Calculations on a W substitutional on Al in rhombohedral perovskite LaAlO3 with DFT-r2SCAN yield a Bader charge of the W atom in charge state +3 of 3.13 e, a Bader charge of the W atom in charge state +2 of 2.78 e, a Bader charge of the W atom in charge state +1 of 2.41 e, a Bader charge of the W atom in charge state 0 of 2.05 e and a Bader charge of the W atom in charge state -1 of 1.72 e.